Relaxed structures from a DFT study of the aqueous cleavage of the Si-N bond of Si(NH2)2(OH)-NHSiH3 (a cluster model of silicon nitride) by HF; 4 further explicit waters

They can include metastable forms and fragments. Learned potentials proposed many of the starting structures.

The reactants' complex (1 F, 18 H, 3 N, 5 O and 2 Si atoms, singlet), relaxed in B3LYP-D4 in a continuum of water:
29
pbc="F F F"
N -0.904 -1.643 -0.074
Si -0.795 -0.566 1.413
N -0.6 -1.668 2.68
O -2.171 0.289 1.376
N 0.591 0.405 1.286
Si 2.213 0.085 1.81
F -2.458 1.909 -0.517
O -1.914 -0.046 -2.211
O 0.818 0.702 -2.449
O 0.024 2.613 -0.679
O 1.566 -1.784 -1.514
H 0.037 -1.888 -0.454
H -1.417 -2.518 0.087
H -1.147 -2.526 2.73
H -0.355 -1.341 3.613
H -2.322 0.968 0.631
H 0.479 1.278 0.755
H 3.064 1.198 1.323
H 2.732 -1.197 1.266
H 2.316 0.009 3.29
H -0.962 2.446 -0.634
H -1.002 0.185 -2.485
H -2.192 0.722 -1.647
H 1.413 -0.864 -1.838
H 1.23 1.086 -3.238
H 0.134 3.562 -0.831
H 0.63 1.464 -1.842
H 2.376 -1.737 -0.985
H -1.385 -1.144 -0.863

The products' complex (1 F, 18 H, 3 N, 5 O and 2 Si atoms, singlet), relaxed in B3LYP-D4 in a continuum of water:
29
pbc="F F F"
N 2.814 -0.527 -0.831
Si 1.124 0.394 -1.318
N -0.379 1.551 -1.791
O 1.57 0.472 -2.921
N -1.962 0.238 2.495
Si -1.686 1.948 2.511
F 1.668 1.638 -0.382
O 0.532 -1.122 1.997
O 0.732 -3.31 -1.139
O 0.219 -0.747 -0.676
O -2.403 -0.701 -0.395
H 3.668 -0.022 -1.087
H 2.852 -0.671 0.183
H -1.025 1.084 -2.433
H -0.091 2.425 -2.242
H 2.365 0.004 -3.211
H -2.483 -0.16 3.278
H -0.936 2.298 3.743
H -0.877 2.28 1.313
H -2.916 2.791 2.478
H -0.925 1.809 -0.963
H 0.467 -1.015 1.013
H 0.963 -3.685 -0.276
H 0.546 -2.344 -0.953
H -0.288 -0.674 2.313
H -2.703 -1.61 -0.542
H -2.317 -0.151 1.612
H -1.407 -0.731 -0.524
H 2.877 -1.461 -1.251

An intermediate (1 F, 18 H, 3 N, 5 O and 2 Si atoms, singlet), relaxed in B3LYP-D4 in a continuum of water:
29
pbc="F F F"
N 1.262 -1.14 -0.347
Si -0.262 -0.452 -0.88
N 0.746 0.556 -2.288
O -0.665 1.061 -0.282
N -1.254 -1.174 -2.105
Si -2.53 -2.309 -1.85
F -1.114 -1.285 0.357
O 1.434 2.775 0.343
O 0.382 0.364 3.567
O 2.332 0.444 1.654
O -1.826 1.22 2.201
H 2.019 -1.227 -1.024
H 1.981 -0.15 0.92
H 1.194 -0.044 -2.988
H 1.485 1.137 -1.878
H 1.93 2.102 0.853
H 0.637 2.271 0.064
H -2.08 -3.57 -1.203
H -3.651 -1.771 -1.036
H -3.074 -2.659 -3.19
H 0.132 1.197 -2.798
H 3.215 0.107 1.87
H 1.136 0.396 2.925
H -1.043 0.954 2.747
H 0.649 0.941 4.299
H -1.979 2.151 2.418
H -1.086 -0.936 -3.081
H -1.145 1.067 0.582
H 1.174 -2.026 0.151

An intermediate (1 F, 18 H, 3 N, 5 O and 2 Si atoms, singlet), relaxed in B3LYP-D4 in a continuum of water:
29
pbc="F F F"
N 1.371 1.201 -1.785
Si 0.936 -0.107 -0.383
N 2.121 0.599 0.636
O -0.635 0.204 -0.42
N 0.664 -1.579 0.963
Si -0.558 -1.16 2.207
F 1.459 -1.283 -1.429
O -2.221 -1.55 -1.481
O 0.597 3.824 -0.631
O -0.752 -3.667 -0.586
O -1.496 2.47 0.478
H 1.145 2.166 -1.485
H 2.352 1.193 -2.081
H 2.567 1.489 0.434
H 2.325 0.289 1.581
H -1.171 1.562 0.151
H 0.302 -2.391 0.428
H -1.902 -1.451 1.679
H -0.403 0.252 2.603
H -0.299 -2.022 3.387
H -1.299 -4.216 -0.005
H -3.078 -1.467 -1.039
H -1.628 -0.841 -1.055
H -0.2 3.418 -0.2
H 0.242 4.487 -1.241
H -1.364 -2.962 -0.924
H 1.548 -1.9 1.375
H -1.433 2.43 1.443
H 0.811 1.015 -2.621

An intermediate (1 F, 18 H, 3 N, 5 O and 2 Si atoms, singlet), relaxed in B3LYP-D4 in a continuum of water:
29
pbc="F F F"
N 1.574 1.957 -0.687
Si 1.19 0.359 0.354
N 2.534 0.663 1.356
O -0.335 0.853 0.657
N 0.886 -1.386 1.269
Si 0.052 -1.33 2.862
F 1.379 -0.506 -1.039
O -2.249 -0.426 -0.311
O -2.451 0.642 -2.654
O -1.053 -2.731 -0.414
O -0.173 2.07 -2.995
H 1.456 2.812 -0.134
H 2.524 1.982 -1.07
H 3.097 1.506 1.295
H 2.837 0.067 2.12
H -1.166 0.305 0.288
H 0.291 -1.957 0.63
H -1.396 -1.226 2.61
H 0.559 -0.175 3.629
H 0.36 -2.589 3.578
H -1.565 -3.388 0.08
H -3.049 -0.389 0.232
H -2.415 0.2 -1.732
H -1.018 1.556 -2.882
H -2.51 -0.088 -3.288
H -1.601 -1.875 -0.372
H 1.773 -1.901 1.332
H -0.454 2.968 -3.223
H 0.923 2.03 -1.493
